{"compound": "α-cristobalite SiO2(101) with 4.9 Si-H per nm²", "system": "recoil ejection of SiH from the surface, 23.13 eV of recoil energy imparted along the outward normal to the entire SiH moiety, attached via 3 Si–O bonds with its Si lying 1.35 Å beneath the topmost atom, 1.63 nm² simulation cell, 0 K, single run", "method": "r2SCAN molecular dynamics", "maximum attractive force on the departing SiH [eV/Å]": 12.34, "increase in SiH height at maximum force F_max [Å]": 1.02, "emission angle θ with respect to the surface normal as the SiH comes clear [deg]": 41, "E∥ of SiH as it clears the surface [eV]": 1.00, "rovibrational kinetic energy of SiH as it clears the surface [eV]": 0.73, "slab kinetic energy at the moment of SiH escape [eV]": 2.05}